Q: What does r²SCAN+rVV10 give for rhombohedral Li3BiTe3 (R-3, No. 148)?
A: The density is 5.07 g/cm³ and the cohesive energy is 2.92 eV/atom.

Task: estimate the DFT (r2SCAN) result for the orthorhombic Ca2Au3As (001) surface (Cmce, No. 64).
Answer: work function 2.07 eV